- SrPtGa2Si (I4mm): HSE06 (remark: doubtful: it includes the strain energy of another functional's geometry) energy of formation -0.7 eV/atom
- ruthenium tetraoxide (RuO$_4$) (C2/c, No. 15), at a pressure of 1 GPa: HSE06+D3 longest distance from Ru to its first shell of neighbours 1.669 Å, change in volume -7.522 %
- GeS$_2$Sn (P4/mmm, No. 123): PBEsol bulk modulus 66 GPa
- PbRb$_2$Se$_2$ (Ibam, No. 72): HSE06 calculated band gap 2.0 eV